DFT results

Crystal; Symmetry; System; Method; Result
Ti2IrB2; P4/mbm; -; optB86b-vdW; DOS within ~0.2 eV of EF 0.452 states/eV per atom
WP2 (tungsten diphosphide); Cmc21, No. 36; ε_biax = -1% in the (100) plane; MS2; DOS within ~0.2 eV of EF 0.183 states/eV per atom
AgIn; P21/m, No. 11; -; r²SCAN; "DOS within ~0.2 eV of EF 0.301 states/eV per atom; Fermi-surface average of vF 11.05 10⁵ m/s; free-carrier plasma energy averaged over all directions 7.647 eV; ⟨ρλ⟩ (orientational average) 10.90 10⁻¹⁶ Ω m²"
CaMgZn2Cd; I-4m2, No. 119; -; HSE03; DOS within ~0.2 eV of EF 0.461 states/eV per atom
VAu; P4/nmm; -; HSE06; "DOS within ~0.2 eV of EF 0.502 states/eV per atom; spin polarization near the Fermi level 15.45 %; largest single-site spin moment (m_max) 1.107 μ_B"
ordered Hf0.5Zr0.5TaGe; I4mm, No. 107; -; HSE12s; DOS within ~0.2 eV of EF 0.341 states/eV per atom
MgPtSi; F-43m, No. 216; -; r2SCAN+SOC; "DOS within ~0.2 eV of EF 0.427 states/eV per atom; Fermi-surface average of vF 8.800 10⁵ m/s"
ordered GaP0.25As0.25Sb0.5; R3m, No. 160; external pressure of 1.5 GPa; PBEsol; DOS within ~0.2 eV of EF 0.034 states/eV per atom
Ti3Zn2Al; Cmmm, No. 65; -; r2SCAN+D3(BJ); DOS within ~0.2 eV of EF 0.903 states/eV per atom
ordered Ta1.5Nb2.5Pt; Amm2, No. 38; strained +3.6% in shear between [010] and [100]; r2SCAN+SOC; "DOS within ~0.2 eV of EF 1.018 states/eV per atom; E_strain 4.139 meV per atom; tangential stress 2.246 GPa"
PtAu; R-3m; on the lattice of PtPd; PBEsol; "DOS within ~0.2 eV of EF 0.582 states/eV per atom; Fermi-surface average of vF 6.630 10⁵ m/s"
Fr2WOCl5; I4mm, No. 107; external pressure of 4 GPa; HSE06; DOS within ~0.2 eV of EF 0.369 states/eV per atom
GaInNAs; Pmn21, No. 31; -; r2SCAN+SOC; DOS within ~0.2 eV of EF 0.015 states/eV per atom
BaCaAg2Sn2; Imm2; -2.25% biaxial strain in the (100) plane; r²SCAN; "DOS within ~0.2 eV of EF 0.267 states/eV per atom; E_strain 7.129 meV per atom; average in-plane normal stress (+ tensile, − compressive) -1.873 GPa"
ordered Zr0.5Ti0.5Te2; C2/m, No. 12; external pressure of 1 GPa; LDA (VWN); DOS within ~0.2 eV of EF 0.409 states/eV per atom
TaCrC; P3m1, No. 156; -; HSE12; "DOS within ~0.2 eV of EF 0.259 states/eV per atom; Fermi-surface average of vF 6.127 10⁵ m/s"